* cubic perovskite CsCdF3 (Pm-3m), -2.4% biaxial strain in the (001) plane, other dimensions held: GGA-PBE (remark: doubtful) hole conductivity effective mass (directional harmonic mean) 0.996 mₑ
* Al2PtRh (P4/mmm, #123), -2.25% biaxial strain in the (001) plane, other dimensions held: GGA-PBEsol lowest optical phonon frequency at Γ (imaginary shown as negative) 115.8 cm⁻¹
* Al2LaO6Ti (I-42m, #121), at 1.5 GPa: GGA-PBE largest atomic spin magnetic moment 0.852 μB
* Hf2N4Si (Cc, #9): GGA-PBEsol average volume per atom 11.5 Å³/atom
* Ce3Tl (Pm-3m), +1% biaxial strain in the (001) plane: GGA-PBEsol DOS within ~0.2 eV of EF 3.313 states/eV per atom, mean carrier speed at the Fermi energy 1.225 10⁵ m/s, spin polarization near the Fermi level 38.81 %, largest atomic spin magnetic moment 0.671 μB, strain energy 0.678 meV/atom, mean in-plane stress σ∥ (positive = tensile) 0.629 GPa
* rock-salt silver bromide: GGA-PBEsol lattice constant a 5.669 Å, mass density 6.847 g/cm3, mean nearest-neighbour distance 2.834 Å; vs experiment: a = 5.76 Å, density 6473 kg/m³, or 6.473 g/cm³ (cubic, 293 K)
* Al2InSb3 (P1, #1), +4.5% uniaxial strain along [001], other dimensions held: r2SCAN0 calculated minimum direct band gap 1.977 eV
* B2N3Sc (Amm2, #38), on the lattice of AlB2N3: rev-vdW-DF2 calculated bandgap 0.86 eV
* rock-salt germanium carbide: PBEsol+D3(BJ) DOS within ~0.2 eV of EF 0.408 states/eV per atom, mean carrier speed at the Fermi energy 6.938 10⁵ m/s, structural energy difference relative to the P3m1 form 713.6 meV/atom
* C12LaSr (P4/mmm, #123): r2SCAN+rVV10 calculated bandgap 0.00 eV
* BiGa4P3 (P-4m2, #115): GGA-PBE (remark: doubtful) DOS within ~0.2 eV of EF 0.031 states/eV per atom
* BaPt10Sr (P6/mmm, #191), -1% biaxial strain in the (0001) plane: GGA-PBEsol DOS within ~0.4 eV of EF 0.736 states/eV per atom
* Mo2N3W (Cm, #8): LAK (remark: doubtful: it includes the strain energy of another functional's geometry) relative energy taking the C2/m atomic ordering with 50% unlike-species pairs as zero 0.634 meV/atom
* Pb2HfTiO6 (Pmm2): PBEsol+U (remark: doubtful) hole conductivity effective mass (directional harmonic mean) 0.513 mₑ
* Al3As2Sb (P3m1, #156), on the lattice of Ga3As2Sb: DFT-LDA calculated minimum direct band gap 0.402 eV
* Cs2NaBiF6 (Fm-3m), on the lattice of Cs2CuBiF6: PBEsol+D3(BJ) hole conductivity effective mass (directional harmonic mean) 5.573 mₑ
* AsBrW, 2D slab: SCAN (remark: doubtful) ionization potential 6.10 eV
* KTlTeCl6 (P42/mmc), at 4.5 GPa: DFT-LDA relative volume change -11.24 %
* Sn (tin) (Pm-3m, #221): WC (remark: doubtful) DOS within ~0.2 eV of EF 0.597 states/eV per atom
* AlInN2 (I-42d, #122), +3.6% biaxial strain in the (001) plane: PBEsol+D3(BJ) calculated bandgap 1.18 eV; vs experiment: Al0.5In0.5N (alloy, wurtzite, P63mc): optical gap 2.56 eV (film, sputtered on sapphire, degenerate n-type 10^20-10^21 cm-3, Burstein-Moss shifted)
* AgAuSn (I4/mmm, #139), +1.5% uniaxial strain along [110]: MACE-MPA-0 (machine-learned potential) average volume per atom 21.3 Å³/atom
* 2H-SSeW, +4.5% shear strain between [1-100] and [11-20]: PET-MAD-S 1.6+D3(BJ) (machine-learned potential) strain energy 10.68 meV/atom, τ_shear 3.941 GPa
* Al2COZr4 (P-3m1, #164): GGA-PBEsol average volume per atom 16.4 Å³/atom
* Mg2STe (P3m1): GGA-PBE E_form -1.09 eV atom⁻¹